Computed values

When the reaction CH3CH(CH3)N* → CH3C(CH3)N* + H* on Ni/Si-terminated NiSi(010) (axes b < a < c) is calculated with rev-vdW-DF2 (remark: this method missed its lab check), the Ea from the adsorbed reactant is 1.03 eV.
We ran RPBE//rev-vdW-DF2 on the adsorbed-state conversion of Hf(NH3)F4 into Hf(NH2)(HF)F3 on (100)-oriented HfN with hafnium/nitrogen surface termination and found that its Ea from the adsorbed reactant is 1.59 eV.
We ran r2SCAN+rVV10//rev-vdW-DF2 on the reaction SiF2I2* → SiF2I* + I* on Si/Ti-terminated Ti5Si3(0001) (remark: the same calculation in rev-vdW-DF2 missed its lab check; run without spin, with rev-vdW-DF2's change with spin added; the program warned about an electronic state; an adsorbate has partly split; it probably has a faster way to split) and found that its Ea from the adsorbed reactant is 0.16 eV.
When the reaction Al(CH3CH(CH2)CH3)3* → Al(CH3CH(CH2)CH3)2* + CH3CH(CH2)CH3* on Al-terminated RuAl(100) precovered with 1.9 Me-amd per nm² (1.61 nm² cell, Me-amd: N,N'-dimethylacetamidinate) is calculated with rev-vdW-DF2 (remark: this method missed its lab check on clean surfaces' barriers; the barrier may be far too high, as the path may not begin at the reactant's lowest pose; the saddle has no imaginary mode on a rigid slab), the Ea from the adsorbed reactant is 0.61 eV.
We ran rev-vdW-DF2 on MoO2F2* dissociation to MoOF2* + O* on O/Mo(110) with an initial coverage of 10.7 O atoms/nm² (simulation cell of 1.12 nm² in the surface plane) (remark: this method missed its lab check on clean surfaces' barriers; the layer rearranges into a higher form than its reference, and a lower one may exist; the layer has a lower arrangement that the search missed; the barrier may be far too high, as the path may not begin at the reactant's lowest pose) and found that its Ea from the adsorbed reactant is 0.95 eV.
We ran optB88-vdW//rev-vdW-DF2 on SiCl4* dissociating to SiCl3* + Cl* on Co/Si-terminated CoSi(100) at 1.3 iPr-amd/nm² (1.56 nm² cell, iPr-amd: N,N'-diisopropylacetamidinate) (remark: the same calculation in rev-vdW-DF2 missed its lab check on clean surfaces' barriers; DFT didn't follow the whole path) and found that its Ea from the adsorbed reactant is 0.51 eV.
When Al(CH3)2Cl* → Al(CH3)2* + Cl* on Al-terminated Al3Ta(110) with 17.2 Al/nm² preadsorbed (simulation cell of 1.4 nm² in the surface plane) is calculated with rev-vdW-DF2 (remark: this method missed its lab check on clean surfaces' barriers), the Ea from the adsorbed reactant is 0.18 eV, the reverse activation energy relative to the separately adsorbed products is 0.20 eV and the ETS − E(gas-phase reactant) is -0.74 eV.
When the reaction Cu(hfac)(cod)* → Cu(cyclo[CH2CH2CHCHCH2CHCHCH])(hfac)* + H* on Al/Cu-terminated θ-CuAl2(101) (cod: 1,5-cyclooctadiene, hfac: hexafluoroacetylacetonate) is calculated with optB88-vdW//rev-vdW-DF2 (remark: the same calculation in rev-vdW-DF2 missed its lab check; it probably has a faster way to split; further bonds break past the saddle), the Ea from the adsorbed reactant is 1.24 eV and the ETS − E(gas-phase reactant) is -1.44 eV.
We ran RPBE//rev-vdW-DF2 on cleavage of CoCl2* into CoCl* + Cl* on a CoSi2(111) slab terminated by Si and pre-covered by 5.4 CH3 per nm² (simulation cell of 1.12 nm² in the surface plane) (remark: the surface itself rearranges; the layer rearranges into a lower form than its reference; the saddle has no imaginary mode on a rigid slab) and found that its Ea from the adsorbed reactant is 0.63 eV and its reverse activation energy relative to the separately adsorbed products is 1.05 eV.
When the reaction AlI3* → AlI2* + I* on Al-terminated γ-TiAl(110) precovered with 8.8 Cl per nm² (simulation cell of 1.37 nm² in the surface plane) is calculated with rev-vdW-DF2 (remark: this method missed its lab check on clean surfaces' barriers; the surface itself rearranges; the layer rearranges into a higher form than its reference, and a lower one may exist; the layer has a lower arrangement that the search missed; the search may have missed a lower arrangement of the layer; may include a further rebuilding of the surface; the layer is metastable), the Ea from the adsorbed reactant is 0.60 eV.
We ran r2SCAN+rVV10//rev-vdW-DF2 on surface decomposition of CHNH* to HCN* + H* on the Al termination of NiAl(100) (remark: the same calculation in rev-vdW-DF2 missed its lab check) and found that its Ea from the adsorbed reactant is 2.25 eV.
When the reaction H2* → 2 H* on Ni-terminated δ-Ni2Si(100) (axes b < a < c) precovered with 5.7 SiCl per nm² (simulation cell of 1.05 nm² in the surface plane) is calculated with rev-vdW-DF2 (remark: this method missed its lab check on clean surfaces' barriers), the Ea from the adsorbed reactant is 0.19 eV, the reverse activation energy relative to the separately adsorbed products is 0.34 eV, the ETS − E(gas-phase reactant) is -0.15 eV and the ΔETS relative to the clean surface (gas-phase reference for both) is -0.01 eV.
When loss of a C atom from CHC* to the Al-terminated Ni2Al3(10-11) surface, leaving CH* + C* is calculated with r2SCAN+rVV10//rev-vdW-DF2 (remark: the same calculation in rev-vdW-DF2 missed its lab check), the Ea from the adsorbed reactant is 1.39 eV.
We ran RPBE//rev-vdW-DF2 on the reaction CH3C(O)2CHC(O)O* → CH3C(O)2CHCO* + O* on Rh(100) and found that its Ea from the adsorbed reactant is 1.03 eV.
We ran RPBE//rev-vdW-DF2 on the conversion of surface-bound cyclo[C(CH3)CH(SiI2)CHCHCH] to surface-bound cyclo[C(CH3)CH(SiI)CHCHCH] and one iodine adatom on the scandium/silicon-terminated (010) face of ScSi (cell edges c < a < b) and found that its Ea from the adsorbed reactant is 0.17 eV.
We ran optB88-vdW//rev-vdW-DF2 on the reaction Ir(hfac)(CO)2* → Ir(CO)2* + hfac* on Ir(111) precovered with 5.6 CO per nm² (1.61 nm² cell, hfac: hexafluoroacetylacetonate) (remark: the same calculation in rev-vdW-DF2 missed its lab check on clean surfaces' barriers; DFT didn't follow the whole path) and found that its Ea from the adsorbed reactant is 0.67 eV and its ETS − E(gas-phase reactant) is -0.93 eV.
We ran RPBE//rev-vdW-DF2 on H loss from SiH2Cl2* to give SiHCl2* and H* on the Si-terminated (10-12) facet of TaSi2 already carrying 9.2 Cl adatoms per nm² (simulation cell of 1.53 nm² in the surface plane) (remark: the surface itself rearranges; the layer rearranges into a lower form than its reference; it may split as it lands; the layer has a lower arrangement that the search missed; the barrier may be too high, as the path starts above the reactants' lowest state; counts from the reactant's rearranged layer; the top may be too high, as its layer is in a higher form than the reactant's; may include a further rebuilding of the surface; the layer is metastable; the reactant is unbound in this method, so this means little) and found that its Ea from the adsorbed reactant is 3.31 eV.
We ran RPBE//rev-vdW-DF2 on the reaction Ru(C6H6)(tmm)* → Ru(cyclo[CCHCHCHCHCH])(tmm)* + H* on Ru(0001) precovered with 7.5 NH per nm² (1.59 nm² cell, tmm: trimethylenemethane) (remark: the layer has a lower arrangement that the search missed; the barrier may be too high, as the path starts above the reactants' lowest state; the reactant is unbound in this method, so this means little) and found that its Ea from the adsorbed reactant is 0.35 eV.
We ran r2SCAN+rVV10//rev-vdW-DF2 on CH3O* + SiH3* formation from SiH3OCH3* on the (210) plane of HfSi with a terminating Si layer (unit cell edges b < c < a) (remark: the same calculation in rev-vdW-DF2 missed its lab check) and found that its Ea from the adsorbed reactant is 0.27 eV and its ETS − E(gas-phase reactant) is -1.52 eV.
We ran optB88-vdW//rev-vdW-DF2 on the reaction Ti(CH3)Cl3* → TiCl3* + CH3* on Si-terminated C54-TiSi2(111) precovered with 17.6 H per nm² (simulation cell of 1.36 nm² in the surface plane) (remark: the same calculation in rev-vdW-DF2 missed its lab check on clean surfaces' barriers; the surface itself rearranges; the layer rearranges into a higher form than its reference, and a lower one may exist; it may split as it lands; the layer has a lower arrangement that the search missed; the barrier may be far too high, as the path may not begin at the reactant's lowest pose; the search may have missed a lower arrangement of the layer; may include a further rebuilding of the surface; only an estimate, as no saddle converged) and found that its Ea from the adsorbed reactant is 0.78 eV.
We ran optB88-vdW//rev-vdW-DF2 on the H-transfer step from adsorbed BH3 to the Pt(111) surface, BH3* → BH2* + H* (remark: the same calculation in rev-vdW-DF2 missed its lab check; the saddle is mainly another motion than the bond's breaking; further bonds break past the saddle) and found that its Ea from the adsorbed reactant is 0.00 eV and its ETS − E(gas-phase reactant) is -2.08 eV.
When the reaction SiH3N(CH3)2* → SiH2N(CH3)2* + H* on Si-terminated IrSi(011) (axes b < a < c) precovered with 7.6 Cl per nm² (1.57 nm² cell) is calculated with r2SCAN+rVV10//rev-vdW-DF2 (remark: the same calculation in rev-vdW-DF2 missed its lab check on clean surfaces' barriers; it may split as it lands; the layer rearranges into a higher form than its reference, and a lower one may exist), the Ea from the adsorbed reactant is 0.36 eV.
We ran optB88-vdW//rev-vdW-DF2 on the surface reaction SiH3CH3(a) → CH3(a) + SiH3(a) on Si-terminated NbSi2(10-12) with I preadsorbed at 5.2 atoms nm⁻² (simulation cell of 1.53 nm² in the surface plane) (remark: the same calculation in rev-vdW-DF2 missed its lab check on clean surfaces' barriers; the surface itself rearranges; an adsorbed state may be short-lived; the layer rearranges into a higher form than its reference, and a lower one may exist; a lower path, on which other bonds change too, may exist) and found that its Ea from the adsorbed reactant is 2.18 eV.
When the reaction MoH(NH3)Cp2* → Mo(NH3)Cp2* + H* on Mo/N-terminated β-Mo2N(001) is calculated with optB88-vdW//rev-vdW-DF2 (remark: the same calculation in rev-vdW-DF2 missed its lab check; an adsorbate's ring lies on the surface, and has nearly left its metal), the Ea from the adsorbed reactant is 0.22 eV.
When the F-transfer step from adsorbed CF4 to the Co(0001) surface, CF4* → CF3* + F* is calculated with rev-vdW-DF2 (remark: this method missed its lab check), the Ea from the adsorbed reactant is 1.52 eV and the ETS − E(gas-phase reactant) is 1.37 eV.
We ran optB88-vdW//rev-vdW-DF2 on the reaction H2* → 2 H* on N(CH3)2-precovered (4.3 nm⁻²), Al/Sc-terminated Al3Sc(111) (simulation cell of 1.16 nm² in the surface plane) (remark: the same calculation in rev-vdW-DF2 missed its lab check on clean surfaces' barriers) and found that its Ea from the adsorbed reactant is 0.58 eV, its reverse activation energy relative to the separately adsorbed products is 0.85 eV and its ETS − E(gas-phase reactant) is 0.25 eV.
We ran optB88-vdW//rev-vdW-DF2 on the reaction SiH2Cl2* → SiH2Cl* + Cl* on Si-terminated PtSi(011) (axes b < a < c) precovered with 6.3 Cl per nm² (simulation cell of 1.58 nm² in the surface plane) (remark: the same calculation in rev-vdW-DF2 missed its lab check on clean surfaces' barriers; the surface itself rearranges; the barrier may be too high, as the path starts above the reactants' lowest state; the layer rearranges into a higher form than its reference, and a lower one may exist) and found that its Ea from the adsorbed reactant is 2.34 eV.
We ran r2SCAN+rVV10//rev-vdW-DF2 on the reaction Mo(CH3NCH2)* → Mo* + CH3NCH2* on Mo/Si-terminated tetragonal MoSi2(110) (remark: the same calculation in rev-vdW-DF2 missed its lab check; the saddle has no imaginary mode on a rigid slab) and found that its Ea from the adsorbed reactant is 0.75 eV.
We ran r2SCAN+rVV10//rev-vdW-DF2 on the reaction SiH3N(CH3)2* → N(CH3)2* + SiH3* on Si-terminated NiSi2(111) precovered with 5.2 CH2CHCH2 per nm² (1.15 nm² cell) (remark: the same calculation in rev-vdW-DF2 missed its lab check on clean surfaces' barriers; the surface itself rearranges; the layer has a lower arrangement that the search missed; the barrier may be too high, as the path starts above the reactants' lowest state; the search may have missed a lower arrangement of the layer; the path may rise further; only an estimate, as no saddle converged) and found that its Ea from the adsorbed reactant is 2.54 eV.
When the reaction CH* → C* + H* on Al-terminated D023-ZrAl3(110) is calculated with optB88-vdW//rev-vdW-DF2 (remark: the same calculation in rev-vdW-DF2 missed its lab check; the surface itself rearranges), the Ea from the adsorbed reactant is 1.62 eV.
We ran rev-vdW-DF2 on the bond scission step CH2C(O)CHCCH* → CH2CCHCCH* + O* on the Al/Ir-terminated (110) facet of IrAl decorated with Al adatoms at 11.7 nm⁻² (simulation cell of 1.02 nm² in the surface plane) (remark: this method missed its lab check on clean surfaces' barriers; the surface itself rearranges) and found that its Ea from the adsorbed reactant is 1.29 eV.
When the reaction SiH3CH3* → SiH2CH3* + H* on Si-terminated MnP-type RhSi(011) (axes b < a < c) precovered with 8.8 CH3 per nm² (1.58 nm² cell) is calculated with r2SCAN+rVV10//rev-vdW-DF2 (remark: the same calculation in rev-vdW-DF2 missed its lab check on clean surfaces' barriers; the layer rearranges into a lower form than its reference; the layer has a lower arrangement that the search missed; the barrier may be too high, as the path starts above the reactants' lowest state; counts from the reactant's rearranged layer; the top may be too high, as its layer is in a higher form than the reactant's; the search may have missed a lower arrangement of the layer), the Ea from the adsorbed reactant is 1.21 eV.